Compound; Space group; System; Method; Remark; Result
NbW2Ge2Si4; Fmm2; -2.25% uniaxial strain along [010]; WC; -; density of states within about 0.2 eV of the Fermi energy 0.286 states/eV per atom
HfRh5; Cmmm, No. 65; -; HSE12s; -; density of states within about 0.2 eV of the Fermi energy 0.680 states/eV per atom
Ti; Fm-3m, No. 225; -; WC; -; "density of states within about 0.2 eV of the Fermi energy 1.736 states/eV per atom; average electron speed at the Fermi level 3.378 10⁵ m/s"
NpCo2Si2; I4/mmm; -; PBEsol; not the ground state; "density of states within about 0.2 eV of the Fermi energy 1.715 states/eV per atom; spin polarization near EF 67.96 %; maximum local spin moment 3.144 Bohr magnetons"
β-TiIr; Pm-3m, No. 221; at p = 4 GPa; LDA; -; density of states within about 0.2 eV of the Fermi energy 1.712 states/eV per atom
NbAu2Zn; Fm-3m, No. 225; lattice parameters set to NbRh2Zn values; PBEsol; -; "density of states within about 0.2 eV of the Fermi energy 0.522 states/eV per atom; average electron speed at the Fermi level 4.998 10⁵ m/s"
TiVS4; P-3m1, No. 164; lattice parameters set to HfVS4 values; rVV10; -; "density of states within about 0.2 eV of the Fermi energy 0.370 states/eV per atom; spin polarization near EF 78.85 %; maximum local spin moment 1.143 Bohr magnetons; magnetocrystalline anisotropy energy (positive for an easy axis) -0.006 meV/atom; MAE density (easy axis if positive) -0.051 MJ/m³; orbital magnetic moment of the most magnetic element -0.015 Bohr magnetons"
Cd2Zn3Ga3; R32, No. 155; +2% (0001) biaxial strain; r2SCAN; doubtful; density of states within about 0.2 eV of the Fermi energy 0.332 states/eV per atom